DFT results

compound & space group & system & functional & remark & Seebeck coefficient at 600 K and a carrier concentration of 1e+18 cm⁻³ [uV/K] & Seebeck coefficient at 600 K and a carrier concentration of 1e+19 cm⁻³ [uV/K] & Seebeck coefficient at 600 K and a carrier concentration of 1e+20 cm⁻³ [uV/K] & Seebeck coefficient at 600 K and a carrier concentration of 1e+21 cm⁻³ [uV/K] \\
\hline
KNa$_3$WO$_5$ & #12 & mobile electrons & r2SCAN + spin-orbit coupling & The electrons are so heavy that they may hop rather than move in bands, which the calculation assumes & -799 & -600 & -402 & -201 \\